According to HSE06, Ca4BaTeSe4 (C2/m, No. 12) has an energy of mixing from BaCa4Te5 and BaCa4Se5 in the C2/m structure of 8.608 meV/atom.